First-principles data

| formula | symmetry | case | functional | remark | result |
|---|---|---|---|---|---|
| orthorhombic KCNS | - | (010) face, 13.1 Å film | vdW-DF-C09 | - | VBM depth below vacuum 5.78 eV |
| cobalt(II) selenide (CoSe) | No. 166 | - | rVV10 | - | calculated energy band gap 0.00 eV |
| Nb-Ru-Cu-Al compound NbRu4CuAl4 | No. 38 | neutral antisite Al on the Ru sublattice (next to 4 Al, 4 Nb and 6 Ru), 40-atom cell, from the pure elements | GGA-PBEsol | - | E_f 1.18 eV |
| Sc-Ru-Ni-Sn compound Sc3Ru2NiSn3 | No. 189 | (10-10) face, 19.2 Å film | GGA-PBEsol | - | surface energy 1.71 J/m² |
| VMoC | P3m1 | - | LDA | - | density of states within about 0.4 eV of the Fermi energy 0.507 states/eV per atom |
| strontium platinum hydride Sr2PtH6 | No. 64 | - | HSE | - | calculated smallest direct gap 2.212 eV |
| α-titanium(III) oxide | - | Pd-for-Ti substitution, 1 in 16 | r2SCAN+D3(BJ) | - | density of states within about 0.4 eV of the Fermi energy 0.463 states/eV per atom |
| InAl3P2Sb2 | No. 156 | (11-20) face, 8.3 Å film | LDA | - | calculated energy band gap 1.24 eV |
| Pd-Ni-Au compound Pd2NiAu | No. 123 | (110) face, 5.9 Å film | GAM | doubtful: it includes the strain energy of another functional's geometry | surface energy 1.17 J/m² |
| Zr-Cu-Sn compound ZrCuSn | No. 62 | (010) face, 4.3 Å film | LDA | doubtful: it includes the strain energy of another functional's geometry | surface energy 1.68 J/m² |
| rubidium nickel sulfide Rb2Ni3S4 | No. 69 | neutral S-site vacancy, 36-atom cell | HSE | - | mean outward relaxation of the nearest neighbours around the defect 0.036 angstrom; largest displacement of a host atom 0.260 angstrom |
| NbWSSe3 | Pmn21 | - | r2SCAN+D3(BJ) | - | average volume per atom 20.6 Å3/atom |
| MgFe6Ge4 | - | (0001) film, about 13 Å thick (on the ordered crystal's own axes), with Pb for the outermost Ge | MS-B86bl | - | calculated energy band gap 0.00 eV |
| Ca-La-Au compound CaLa4Au5 | No. 123 | (110) face, 10.4 Å film | optB88-vdW | - | work function φ 2.35 eV |
| Mg-Au-In compound Mg7Au2In | No. 139 | - | BLYP | - | density of states within about 0.4 eV of the Fermi energy 0.379 states/eV per atom |
| Co-Pd-Ni compound CoPdNi5 | No. 107 | neutral antisite Pd on the Ni sublattice (site 5 of 5), 35-atom cell | GGA-PBEsol | - | mean outward relaxation of the nearest neighbours around the defect 0.049 angstrom; largest displacement of a host atom 0.063 angstrom |
| tin germanide SnGe7 | No. 12 | Tl-for-Sn substitution, 1 in 4 | GGA-PBEsol | - | density of states within about 0.4 eV of the Fermi energy 0.137 states/eV per atom |
| Ag4GeSb3Te8 | No. 166 | Se-for-Te substitution (next to 3 Ag and 3 Sb), 1 in 16 | PET-OMat-S (machine-learned potential) | - | substitution energy E_sub -0.17 eV |
| calcium manganese oxide Ca3Mn2O7 | No. 36 | F-for-O substitution (site 3 of 4), 1 in 28 | GGA-PBEsol | not the ground state | substitution energy E_sub -0.98 eV |
| magnesium hafnium titanium nitride Mg3Hf2TiN6 | No. 12 | (100) face, 13.2 Å film | HSE | - | calculated energy band gap 2.03 eV |
| hafnium tantalum selenide Hf2TaSe6 | No. 148 | - | SCAN+rVV10 | - | calculated energy band gap 0.00 eV |
| Pd3Te3Se | No. 8 | - | PET-MAD-S 1.6 (machine-learned potential) | doubtful: it includes the strain energy of another functional's geometry | excess enthalpy over a mechanical mixture of R-3m Pd3Te4 and R-3m Pd3Se4 1.784 meV/atom |
| SnGeTe3 | P-31m | neutral Te-on-Sn antisite, 30-atom cell | LDA | - | density of states within about 0.4 eV of the Fermi energy 0.314 states/eV per atom |
| 2H-tantalum diselenide | No. 194 | Sr-for-Ta substitution, 1 in 8 | r2SCAN+D3(BJ) | - | substitution energy E_sub 1.55 eV |